## rubidium monofluorophosphate (Rb2PO3F) in No. 62
BSE on r2SCAN results
X-ray linear dichroism (XLD) at the oxygen K edge: 4.55 Mb
BSE core-exciton binding energy of the first O K-edge peak: 0.9 eV

## Ba3BO3As in No. 194
r2SCAN+rVV10 results
ρ_calc: 4.99 g/cc
signed distance to the hull of all other phases (positive above): -43 meV/atom
crystal binding energy relative to isolated atoms: 5.65 eV/atom